According to r2SCAN meta-GGA, substitutional yttrium on the lanthanum site (Y_La) (site 2 of 2) in tetragonal lanthanum gallium telluride (La₅GaTe₈) (space group I4̄, No. 82) (1 out of 10) has a computed maximum bandgap in the neighbourhood of the Fermi energy of 1.207 eV and a computed energy separation between the highest filled and lowest empty states of 1.207 eV.
According to BLYP, a neutral aluminum vacancy (V_Al) in monoclinic HAlSO₅ (space group C2/c, No. 15) (32-site supercell, all Δμ = 0 relative to the elemental phases) (remark: doubtful: it includes the strain energy of another functional's geometry) has an E_f of 13.29 eV.
At the HSE06 hybrid DFT level, a rhombohedral HgSbAs(112̄0) slab (space group R3m, No. 160) (t_film = 3.9 Å) shows a computed bandgap of 0.00 eV.
According to r2SCAN meta-GGA, a neutral indium vacancy (V_In) in monoclinic AuAg₆In₂ intermetallic (space group C2/m, No. 12) (36-site supercell, all Δμ = 0 relative to the elemental phases) has an E_f of 1.12 eV.
At the HSE06 hybrid DFT level, a neutral Mg interstitial in MgCd4HgTe6 (space group Cm) (36-atom cell, from the pure elements) (remark: doubtful: it includes the strain energy of another functional's geometry) shows an E_f of -0.05 eV.
According to DFT-LDA, trigonal hafnium tantalum carbide (HfTa₃C₂) (space group P3̄m1, No. 164) has a density of states within about 0.4 eV of the Fermi energy of 0.554 states/eV per atom.
At the r²SCAN+D3(BJ) level, substitutional cadmium on the aluminum site (Cd_Al) in rhombohedral AlLuB₂O₆ (space group R3̄, No. 148) (1 out of 4) shows a total spin magnetic moment of the cell of 1 μ_B and a highest spin moment of any atom of 0.094 μ_B.
According to DFT (PBEsol), a neutral O vacancy (next to 1 Mg and 3 Zn) in MgCdZnO3 (space group P63mc) (48-atom cell, from the pure elements) (remark: doubtful: it includes the strain energy of another functional's geometry) has an E_f of 4.31 eV.
At the DFT (PBEsol) level, substitutional aluminum on the boron site (Al_B) in tetragonal scandium rhodium gallium boride (Sc₂Rh₅GaB₂) (space group P4/mbm, No. 127) (1 out of 8) shows a substitutional energy of 0.99 eV.
According to DFT-LDA, the (0 0 1) surface of tetragonal yttrium scandium nitride (YScN₂) (space group I4₁/amd, No. 141) (t_film = 11.6 Å) has a surface energy of 1.33 J m⁻².
According to mBEEF, the (100) surface of Sc2Cu2Zn (space group P4/mbm) (10.5 Å film) (remark: doubtful: it includes the strain energy of another functional's geometry) has a surface energy of 1.41 J m⁻².
According to HSE12, the (1 0 0) surface of orthorhombic NaNiO₂ (sodium nickelate) (space group Pmmn, No. 59) (t_film = 7.0 Å) has a total magnetic moment per atom of 0.45 Bohr magnetons per atom.
At the HISS+SOC level, an orthorhombic ordered Hf₀.₅Ti₀.₅C(1 0 0) slab (space group Pmmn, No. 59) (t_film = 9.5 Å) shows a computed bandgap of 0.00 eV.
At the DFT (PBEsol) level, the (101̄0) surface of hexagonal Nb₂Cu₃Al intermetallic (space group P6₃/mmc, No. 194) (t_film = 8.5 Å) shows a total magnetic moment per atom of 0.00 Bohr magnetons per atom.
At the HISS level, a nanosheet of monoclinic TlMoOI₄ (space group C2, No. 5) (2-layer-thick film) (remark: not the ground state) shows a highest spin moment of any atom of 0.538 μ_B.
At the r²SCAN+SOC level, orthorhombic lanthanum copper sulfide (LaCuS₂) (space group Pnma, No. 62) (remark: doubtful: it includes the strain energy of another functional's geometry) shows an E_form of -1.65 eV/atom.